## Ir17CrLa27 (P1)
DFT (r2SCAN) results
bulk modulus B: 62 GPa

## Ti2AlCa3Si3O14F (P-1)
DFT (r2SCAN) results
self-trapped hole level depth: 2.53 eV
STH binding energy: 1.06 eV

## Al15PdY16O48 (P-1)
r2SCAN0 results
computed band gap Eg: 3.50 eV

## Bi5VTi10 (I422)
DFT (r2SCAN) results
atomic volume: 19.4 Å3/atom

## CuAu-ordered AlGaAs2 (P-4m2), (210) slab
r2SCAN+rVV10 results
E_surf: 1.18 J m⁻²

## Pt2SrAs2 (P21/c)
r2SCAN+rVV10 results
theoretical density: 10.56 g/cm3
ΔE vs. competing phases: 55 meV atom⁻¹
cohesive energy Ec: 4.91 eV/atom
DOS at EF: 0.56 per eV per atom

## V24Bi7AsO72 (C2)
DFT (r2SCAN) results
theoretical density: 4.08 g/cm3
ΔE vs. competing phases: 53 meV atom⁻¹
cohesive energy Ec: 5.48 eV/atom

## Ta2MnZn2O8 (C2/c), neutral missing O atom (v_O)
r2SCAN+U results
change in net magnetic moment per vacancy: 0.00 μB

## Ca3Pd4Si4N3 (I4/mmm)
DFT (r2SCAN) results
elastic shear modulus: 50 GPa
Young's modulus: 132 GPa

## Sb10Se3 (R-3m)
HSE06+D3 results
computed band gap Eg: 0.00 eV

## PbIr2Nd5 (I4/mcm)
DFT (r2SCAN) results
E_form: -0.71 eV/atom

## Cu5Ge (R32), (11-20) slab
r2SCAN+rVV10 results
E_surf: 1.47 J m⁻²

## Hg3SeS2 (Cc), neutral missing Hg atom (v_Hg)
DFT (r2SCAN) results
change in net magnetic moment per vacancy: 0.00 μB

## NiHf36Si17C18 (Amm2), spin-restricted
DFT (r2SCAN) results
E_form: -0.83 eV/atom

## pyrochlore dysprosium stannate
a search for surface states (r2SCAN) results
remark: 4f levels left out
computed surface electronic gap from a semilocal exchange-correlation functional: 2.62 eV

## Bi3ScBa3 (Cmce), start: r²SCAN
G₀W₀@r2SCAN results
G0W0-corrected r2SCAN minimum direct band gap: 1.57 eV
minimum direct gap minus fundamental gap from G0W0 on top of r2SCAN: 0.00 eV

## CuMg2IrO6 (P1)
DFT (r2SCAN) results
E_form: -1.61 eV/atom

## PuLa2O6 (Immm)
DFT (r2SCAN) results
atomic volume: 14.2 Å3/atom

## Cu4Ti3 (I4/mmm), (001) slab, slab: large
learned potential, on a structure that it relaxed and DFT didn't results
ΔE_H* (MLFF energy and relaxation, not DFT-relaxed): -0.65 eV

## SnLa2As (Cmcm)
DFT (r2SCAN) results
E_form: -1.36 eV/atom

## Ga2SrAs2 (R-3m)
r2SCAN+rVV10 results
atomic volume: 24.1 Å3/atom

## Sc5SiS4 (I4/m), native S interstitial (S_i)
DFT (r2SCAN) results
remark: with the framework broken
Eb of one added S atom: -1.89 eV

## TbSb3Te6 (P21/m)
hybrid DFT (HSE06) results
remark: 4f levels left out
computed direct gap Eg^dir: 0.79 eV

## nickel beryllide (Pm-3m)
DFT (r2SCAN) results
bulk modulus B: 199 GPa

## FeZnLa2O6 (C2/m), (111) slab
DFT (r2SCAN) results
remark: on (111), N next to Fe and La, H to O
dissociative chemisorption energy of NH3 with fragments on neighbouring sites at the r²SCAN level: -0.20 eV

## VAsO4 (Pbcn)
G0W0 with spin-orbit coupling results
computed band gap Eg: 4.59 eV

## NbRuSr2O6 (P21/c)
DFT (r2SCAN) results
atomic volume: 12.6 Å3/atom

## TiPb3O5 (P21)
the study of doping limits (r2SCAN, against HSE06's band edges) results
n-type pinning energy below the CBM: 0.91 eV

## Mg2Li2Si4O11 (P-1)
hybrid DFT (HSE06) results
computed band gap Eg: 6.96 eV

## alpha-manganese dioxide
r2SCAN+U+rVV10 results
theoretical density: 4.31 g/cm3
ΔE vs. competing phases: 31 meV atom⁻¹
experiment: density = 4.21 g/cm³ (α)

## Au3Co5 (Cmmm)
DFT (r2SCAN) results
maximum local moment m_max: 2.08 μB
volume magnetization μ0M: 1.06 T
spin polarization ratio at the Fermi energy (absolute value): 53 %
energetic preference for ferromagnetism over the lowest-lying alternative ordering: 76 meV per magnetic atom

## CaBe2N2 (P-3m1)
DFT (r2SCAN) results
theoretical density: 3.14 g/cm3
ΔE vs. competing phases: 93 meV atom⁻¹
cohesive energy Ec: 5.03 eV/atom